Crystal & Symmetry & System & Functional & Remark & Result \\
\hline
trigonal LuAgMo$_{2}$O$_{8}$ & P-3m1, trigonal & under 5 GPa pressure & HSE06 & - & volume 16 Å³/atom \\
ScAgSe2 & P-3m1 & - & GGA-PBEsol & - & mean electron mass 0.40 m_e \\
VMnFeGa & F-43m & +1.2% uniaxial strain along [111] & GGA-PBEsol & - & volume 12 Å³/atom \\
orthorhombic CuCoCl$_{3}$ & Cmc2$_{1}$, orthorhombic & - & HSE06+D3(BJ) & - & largest spin moment on one atom 2.632 μB \\
orthorhombic Ca$_{3}$CrN$_{3}$ & Cmcm, orthorhombic & - & SCAN+rVV10 & doubtful: it includes the strain energy of another functional's geometry & energy of formation -1.1 eV/atom \\
cubic ZrCo$_{5}$ & F-43m, cubic & - & LDA & - & volume 12 Å³/atom \\
trigonal TaMo$_{2}$S$_{5}$Te & P3m1, trigonal & - & LDA & - & density of states within about 0.2 eV of the Fermi level 0.284 states/eV per atom \\
ZrPtAl & P-62m & -3% uniaxial strain along [1-100], other dimensions held & rev-vdW-DF2 & doubtful: the average over energy may be far from the value at the Fermi level itself, and can even change the other way & density of states within about 0.2 eV of the Fermi level 0.650 states/eV per atom \\
orthorhombic Co$_{3}$NiCu$_{2}$ & Amm2, orthorhombic & - & OFR2 & - & density of states within about 0.2 eV of the Fermi level 0.971 states/eV per atom; spin polarisation near the Fermi level -68.59 %; largest spin moment on one atom 1.760 μB \\
Co8InSiAl6 & Fmmm & no spin & GGA-PBEsol & - & lattice constant a 5.831 Å; lattice constant b 8.001 Å; lattice constant c 15.89 Å; density 6.957 g/cm³; mean distance to the nearest neighbour 2.436 Å \\
monoclinic CsCrSb$_{2}$S$_{7}$ & C2, monoclinic & parallel (FM) spin order & SCAN0 & - & largest spin moment on one atom 2.979 μB \\
fluorite-type nickel disilicide & - & - & PET-OMat-S (machine-learned potential) & - & longitudinal speed of sound in a polycrystal 6.373 km/s; transverse speed of sound in a polycrystal 2.868 km/s; elastic Debye temperature 406.1 K \\
tetragonal Li$_{2}$CdGeS$_{4}$ & I-42m, tetragonal & - & AM05 & doubtful & hole mass (harmonic mean over directions) 1.633 m_e \\
cubic Li$_{2}$Ti$_{3}$NbO$_{8}$ & P4$_{3}$32, cubic & - & GGA-PBEsol & - & density of states within about 0.4 eV of the Fermi level 0.414 states/eV per atom; shear modulus (Hill average) 60.32 GPa; Young's modulus (Hill average) 157.3 GPa; elastic constant C11 194.7 GPa; elastic constant C12 103.5 GPa; elastic constant C44 72.74 GPa \\
hexagonal Zr$_{2}$NiAsP & P6$_{3}$/mmc, hexagonal & - & PBEsol+DMFT & - & largest lasting moment of a d shell in the paramagnet 0.025 μB; largest instantaneous moment of a d shell 0.967 μB; mass enhancement of the quasiparticles 1.024 \\
KHgTlCl6 & P312 & - & r²SCAN & - & elastic constant C33 15.07 GPa; elastic constant C44 6.73 GPa; Poisson's ratio (Hill average) 0.372; longitudinal speed of sound in a polycrystal 2.432 km/s; transverse speed of sound in a polycrystal 1.097 km/s; elastic Debye temperature 117.7 K \\
orthorhombic Sc$_{2}$IrCoGa$_{4}$ & Amm2, orthorhombic & - & SCAN+rVV10 & - & density of states within about 0.2 eV of the Fermi level 0.625 states/eV per atom \\
monoclinic PbMg$_{2}$Se$_{3}$ & P2$_{1}$/m, monoclinic & - & HSE06 & - & computed band gap 1.7 eV \\
rhombohedral MgTiH$_{6}$ & R-3, rhombohedral & - & GGA-PBEsol & - & lowest optical phonon at the zone centre (negative if imaginary) -1220 cm⁻¹ \\
monoclinic ordered Zr$_{0.25}$Ti$_{0.75}$O$_{2}$ & Pm, monoclinic & ε_[010] = -2.4%, uniaxial & rigid-ion Morse (force field) & - & volume 12 Å³/atom \\
FePd4Ni4 & C2/m & - & GGA-PBEsol & - & density of states within about 0.2 eV of the Fermi level 1.140 states/eV per atom; spin polarisation near the Fermi level -71.38 %; shear modulus (Hill average) 83.77 GPa; Young's modulus (Hill average) 221.7 GPa; largest spin moment on one atom 3.119 μB; Poisson's ratio (Hill average) 0.323 \\
trigonal Hf$_{2}$SnV$_{2}$S$_{10}$ & P-3m1, trigonal & fixed Hf$_{2}$SnV$_{2}$Se$_{10}$ cell & HSEsol & - & net moment 0.1 μB/atom \\
monoclinic SiH$_{2}$F$_{2}$ & C2/c, monoclinic & - & PET-MAD-S 1.6+D3(BJ) (machine-learned potential) & - & energy of formation -1.7 eV/atom \\
NaInSe2 & I-42d & - & r²SCAN & - & density 4.043 g/cm³; mean distance to the nearest neighbour 2.666 Å; lattice constant a 6.741 Å; lattice constant c 10.69 Å; mean distance from the Se site to its 4 nearest neighbours 2.739 Å \\
Pb5SnS3Te3 & P3m1 & -2.4% uniaxial strain along [0001] & GGA-PBEsol & doubtful: the gap is so narrow that the bands may be inverted & hole mass (harmonic mean over directions) 0.097 m_e \\
orthorhombic GaAl$_{3}$P$_{2}$Sb$_{2}$ & Amm2, orthorhombic & - & optB88-vdW & - & hole mass (harmonic mean over directions) 0.191 m_e \\
tetragonal beryllium oxide & P4$_{2}$/mnm, tetragonal & ε_[100] = -2%, uniaxial & r²SCAN & - & hole mass (harmonic mean over directions) 1.328 m_e; energy relative to the unstrained cell 2.673 meV/atom; uniaxial stress, positive in tension -5.601 GPa \\
cubic MgCo$_{2}$Si & Fm-3m, cubic & - & GGA-PBEsol & - & volume 11 Å³/atom \\
rhombohedral HfTi$_{2}$Cr$_{2}$N$_{5}$ & R3m, rhombohedral & - & SevenNet-0 (machine-learned potential) & - & volume 10 Å³/atom \\
Ca4Bi2O & I4/mmm & +1.5% uniaxial strain along [100], other dimensions held & HSE06 & - & mean electron mass 0.24 m_e \\
trigonal WMo$_{2}$TiSe$_{8}$ & P3m1, trigonal & ε_[11-20] = +1.2%, uniaxial & GFN1-xTB (tight binding) & doubtful: it relaxed to a cell whose proportions differ from the given one's by over 8% & density of states within about 0.4 eV of the Fermi level 0.336 states/eV per atom; energy relative to the unstrained cell 1.060 meV/atom; uniaxial stress, positive in tension 1.384 GPa \\
Mg2SiSe4 & Fd-3m & - & PET-OMat-S (machine-learned potential) & - & energy of formation -0.8 eV/atom \\